Simulation summary

| compound | case | functional | remark | result |
|---|---|---|---|---|
| a P vacancy with added H near the interface of pseudomorphic In0.5Ga0.5As on InP(001) | 2.3 Å into the InP from interface 1 | TASK | one site in one model; a metastable level in HSE06; the same calculation in HSE06 missed its lab check | transition level above valence band of In0.5Ga0.5As (+2/+1) 0.35 eV |
| an As vacancy near the interface of Al2O3 on In0.5Ga0.5As(110) | 3.1 Å into the In0.5Ga0.5As from interface 1, the upper (110) face of In0.5Ga0.5As against Al2O3, at a site bonded to 2 Ga + 2 In | TASK | one site in one model; one charge is only metastable; not converged with the cell's size; the same calculation in HSE06 missed its lab check | transition level above valence band of In0.5Ga0.5As (+3/+1) -0.47 eV; transition level above valence band of In0.5Ga0.5As (+2/+1) -0.85 eV |
| vacant As site close to the coherent, pseudomorphic In0.5Al0.5As/In0.5Ga0.5As(001) interface | 3.7 Å from interface 1 on the In0.5Ga0.5As side, at a site with 2 Ga and 2 In nearest neighbours | HSE06 hybrid DFT | one site in one model; one charge is only metastable; not converged with the cell's size; this method missed its lab check | transition level above valence band of In0.5Ga0.5As (+1/-1) 0.74 eV; transition level below conduction band of In0.5Ga0.5As (+1/-1) -0.23 eV; transition level above valence band of In0.5Al0.5As (+1/-1) 0.96 eV; transition level below conduction band of In0.5Al0.5As (+1/-1) 0.37 eV; transition level above valence band of In0.5Ga0.5As (0/-1) 0.70 eV; transition level below conduction band of In0.5Ga0.5As (0/-1) -0.19 eV |